Calculated properties

| Compound | System | Functional | Remark | Result |
|---|---|---|---|---|
| bare GaN(10-10) | surface Ga atom (bonded to 3 N, and to Cl of the adsorbate; 0.2 Å below the adsorbate-free surface's top heavy atom) beside intact adsorbed Cl2, coverage 1.01 per nm² | r²SCAN ΔSCF on r²SCAN+rVV10 geometries | its lab check passed, but had no case like this; at best metastable, as a reacted form is lower | binding energy offset of the gallium 2p3/2 photoemission peak from the substrate's own peak 0.67 eV; ΔBE_initial(Ga 2p3/2) vs. substrate peak 0.65 eV; final-state contribution to the Ga 2p3/2 core-level shift relative to the substrate peak 0.02 eV |
| α-cristobalite SiO2(101) with 4.9 single silanols per nm² | band of the antisymmetric N-C stretch of CH3 bonded to N (the highest in wavenumber of 3 such; one mode per cell) at the reacting site after the step Hf-O-H* + SiH(NMe2)3 → Hf-O-SiH(NMe2)2* + HNMe2 (earlier: HfCl4 binds at O-H and loses Cl as HCl, then H2O replaces the grafted group's Cl with OH, releasing HCl (three times)), 1.6 nm² cell | DFT-PBEsol | not checked against measurements; the product may have lower forms; rough, from few k-points | sum of the two in-plane components of the infrared intensity per cell 11 km/mol |